DFT results

Calculations on Ge1 Sc1 Te3 [P21/m] with r2SCAN+rVV10 yield an elastic modulus c44 of 18.9 GPa, an elastic modulus c55 of 11.0 GPa, an elastic modulus c66 of 1.0 GPa, an elastic modulus c15 of -1.8 GPa, an elastic modulus c25 of -5.2 GPa and an elastic modulus c35 of 4.0 GPa.
With r²SCAN, we obtain for ScRuCuZn [Pmmm] an elastic modulus c11 of 180 GPa, an elastic modulus c12 of 133 GPa, an elastic modulus c13 of 123 GPa, an elastic modulus c22 of 203 GPa, an elastic modulus c23 of 90.1 GPa and an elastic modulus c33 of 213 GPa.
With r²SCAN, we obtain for B3 Fe8 Si2 [Pmmn] an elastic modulus c44 of 99.8 GPa, an elastic modulus c55 of 145 GPa and an elastic modulus c66 of 139 GPa.
With r2SCAN+U, we obtain for Ni1 O6 W1 Zn2 [P21/c] an elastic modulus c44 of 68.5 GPa, an elastic modulus c55 of 86.7 GPa, an elastic modulus c66 of 77.9 GPa, an elastic modulus c15 of 3.8 GPa, an elastic modulus c25 of 5.3 GPa and an elastic modulus c35 of -10.3 GPa.
With r2SCAN+rVV10, we obtain for C6H18SSi2 [C2/c] an elastic modulus c44 of 3.1 GPa, an elastic modulus c55 of 1.6 GPa, an elastic modulus c66 of 5.6 GPa, an elastic modulus c15 of 2.3 GPa, an elastic modulus c25 of -0.2 GPa and an elastic modulus c35 of -1.3 GPa.
With r2SCAN+U+rVV10, we obtain for C6H18N2O10Te2V2 [P21/c] an elastic modulus c11 of 55.5 GPa, an elastic modulus c12 of 27.3 GPa, an elastic modulus c13 of 19.3 GPa, an elastic modulus c22 of 32.0 GPa, an elastic modulus c23 of 11.2 GPa and an elastic modulus c33 of 53.6 GPa.
With r²SCAN, we obtain for Mg1 Nb1 Sc2 [Cmmm] an elastic modulus c11 of 72.8 GPa, an elastic modulus c12 of 63.3 GPa, an elastic modulus c13 of 55.8 GPa, an elastic modulus c22 of 94.4 GPa, an elastic modulus c23 of 39.4 GPa and an elastic modulus c33 of 98.2 GPa.
With r2SCAN+U, we obtain for O7 P1 Ti2 V1 [P1] an elastic modulus c11 of 176 GPa, an elastic modulus c12 of 121 GPa, an elastic modulus c13 of 90.7 GPa, an elastic modulus c22 of 224 GPa, an elastic modulus c23 of 108 GPa and an elastic modulus c33 of 222 GPa.
With r2SCAN+rVV10, we obtain for Au1 Ba1 Gd1 Se3 [Cmcm] an elastic modulus c11 of 106 GPa, an elastic modulus c12 of 40.2 GPa, an elastic modulus c13 of 22.7 GPa, an elastic modulus c22 of 76.7 GPa, an elastic modulus c23 of 32.8 GPa and an elastic modulus c33 of 100 GPa.
Calculations on Cu1 In4 Sc5 [P4/mmm] with r²SCAN yield an elastic modulus c11 of 106 GPa, an elastic modulus c12 of 59.6 GPa, an elastic modulus c13 of 61.7 GPa, an elastic modulus c33 of 103 GPa, an elastic modulus c44 of 62.2 GPa and an elastic modulus c66 of 52.4 GPa.
Calculations on MgIn2Bi2 [Cm] with r2SCAN+rVV10 yield an elastic modulus c44 of 14.4 GPa, an elastic modulus c55 of 8.8 GPa, an elastic modulus c66 of 4.7 GPa, an elastic modulus c15 of 5.0 GPa, an elastic modulus c25 of 4.5 GPa and an elastic modulus c35 of 12.5 GPa.
With r²SCAN, we obtain for As1 La1 S3 [P21/m] (remark: elastically unstable) an elastic modulus c11 of 130 GPa, an elastic modulus c12 of 28.1 GPa, an elastic modulus c13 of 34.9 GPa, an elastic modulus c22 of 116 GPa, an elastic modulus c23 of 31.4 GPa and an elastic modulus c33 of 79.0 GPa.
Calculations on C6H6NBr [P21/m] with r2SCAN+rVV10 yield an elastic modulus c46 of -0.2 GPa.
Calculations on Cu1 Sb1 Zn1 [F-43m] with r²SCAN yield an elastic modulus c11 of 112 GPa, an elastic modulus c12 of 74.7 GPa and an elastic modulus c44 of 37.3 GPa.
With r²SCAN, we obtain for CrRh3Zn2 [Cmmm] an elastic modulus c44 of 126 GPa, an elastic modulus c55 of 124 GPa and an elastic modulus c66 of 52.9 GPa.
Calculations on Al1 C2 Li1 N4 [Pbcn] with r²SCAN yield an elastic modulus c44 of 52.9 GPa, an elastic modulus c55 of 24.7 GPa and an elastic modulus c66 of 22.6 GPa.
With r²SCAN, we obtain for Ir2 Ni8 Zn1 [C2/m] an elastic modulus c46 of 2.6 GPa.
Calculations on Cu1 In1 S4 Y2 [Cmcm] with r²SCAN yield an elastic modulus c11 of 115 GPa, an elastic modulus c12 of 36.7 GPa, an elastic modulus c13 of 27.8 GPa, an elastic modulus c22 of 84.9 GPa, an elastic modulus c23 of 43.2 GPa and an elastic modulus c33 of 103 GPa.
With r2SCAN+rVV10, we obtain for Ag2SnSe2S [Cmc21] an elastic modulus c44 of 9.6 GPa, an elastic modulus c55 of 10.9 GPa and an elastic modulus c66 of 10.2 GPa.
With r2SCAN+rVV10, we obtain for Al1 Ba3 Cl1 Se4 [Pnma] an elastic modulus c44 of 23.3 GPa, an elastic modulus c55 of 16.3 GPa and an elastic modulus c66 of 13.6 GPa.
With r2SCAN+rVV10, we obtain for C26H20Mn2N4O12P2 [P-1] an elastic modulus c11 of 23.1 GPa, an elastic modulus c12 of 10.8 GPa, an elastic modulus c13 of 18.6 GPa, an elastic modulus c22 of 35.9 GPa, an elastic modulus c23 of 12.9 GPa and an elastic modulus c33 of 43.2 GPa.
With r2SCAN+U, we obtain for Cu5 Mn2 O10 [P-1] an elastic modulus c24 of 0.8 GPa, an elastic modulus c25 of 11.2 GPa, an elastic modulus c26 of 15.8 GPa, an elastic modulus c34 of -8.8 GPa, an elastic modulus c35 of 28.9 GPa and an elastic modulus c36 of 8.3 GPa.
Calculations on Ba1 Sb2 Sn2 [R-3m] with r2SCAN+rVV10 yield an elastic modulus c11 of 81.7 GPa, an elastic modulus c12 of 19.5 GPa, an elastic modulus c13 of 24.8 GPa, an elastic modulus c33 of 52.9 GPa, an elastic modulus c44 of 36.0 GPa and an elastic modulus c14 of -16.3 GPa.
Calculations on Al4 Ba7 Si9 [Fmm2] with r²SCAN yield an elastic modulus c11 of 82.4 GPa, an elastic modulus c12 of 23.8 GPa, an elastic modulus c13 of 21.6 GPa, an elastic modulus c22 of 97.2 GPa, an elastic modulus c23 of 24.4 GPa and an elastic modulus c33 of 98.1 GPa.
With r2SCAN+rVV10, we obtain for C10H5BrCl2N2 [P21] an elastic modulus c11 of 30.2 GPa, an elastic modulus c12 of 7.5 GPa, an elastic modulus c13 of 6.9 GPa, an elastic modulus c22 of 19.7 GPa, an elastic modulus c23 of 6.4 GPa and an elastic modulus c33 of 26.7 GPa.
With r²SCAN, we obtain for Ag3 Au3 Mg2 [Immm] (remark: elastically unstable) an elastic modulus c11 of 163 GPa, an elastic modulus c12 of 37.3 GPa, an elastic modulus c13 of 95.4 GPa, an elastic modulus c22 of 163 GPa, an elastic modulus c23 of 96.3 GPa and an elastic modulus c33 of 125 GPa.
With r²SCAN, we obtain for Pd1 Pt2 Ti5 [P-4m2] an elastic modulus c11 of 291 GPa, an elastic modulus c12 of 115 GPa, an elastic modulus c13 of 115 GPa, an elastic modulus c33 of 334 GPa, an elastic modulus c44 of 66.4 GPa and an elastic modulus c66 of 60.5 GPa.
With r²SCAN, we obtain for Ba2 Bi1 Sn8 [P-1] an elastic modulus c45 of 3.3 GPa, an elastic modulus c46 of 3.2 GPa and an elastic modulus c56 of -2.1 GPa.
Calculations on Ta2Nb3O12 [Pbcn] with r²SCAN yield an elastic modulus c11 of 87.5 GPa, an elastic modulus c12 of 36.5 GPa, an elastic modulus c13 of 41.0 GPa, an elastic modulus c22 of 130 GPa, an elastic modulus c23 of 77.0 GPa and an elastic modulus c33 of 128 GPa.
Calculations on Ca1 O4 Y1 [Cm] with r²SCAN yield an elastic modulus c11 of 181 GPa, an elastic modulus c12 of 97.6 GPa, an elastic modulus c13 of 51.4 GPa, an elastic modulus c22 of 150 GPa, an elastic modulus c23 of 43.8 GPa and an elastic modulus c33 of 114 GPa.
Calculations on As4 F18 Fe1 [P21/c] with r2SCAN+U+rVV10 yield an elastic modulus c44 of 8.8 GPa, an elastic modulus c55 of 9.4 GPa, an elastic modulus c66 of 9.3 GPa, an elastic modulus c15 of 1.1 GPa, an elastic modulus c25 of 0.7 GPa and an elastic modulus c35 of 3.5 GPa.
Calculations on Ba2 O6 Pd1 Y1 [Fm-3m] with r²SCAN yield an elastic modulus c11 of 278 GPa, an elastic modulus c12 of 71.7 GPa and an elastic modulus c44 of 60.4 GPa.